1. Li interstitial in carbon-doped oxide (SiCOH) with CH3:Si = 2:3, charge q = +1, average of all cells: RPA on r2SCAN's orbitals (remark: not checked against measurements; the glass is a bond-switching model; from 1 of 4 cells) shift relative to r2SCAN in the migration barrier over 10 Å from the lowest site 0.01 eV